Calculated properties

At the PET-OMat-S (machine-learned potential) level, BaLaTi2N5 [P4/mmm] (+1% uniaxial deformation along [001]) shows a volume per atom of 14.5 A^3/atom.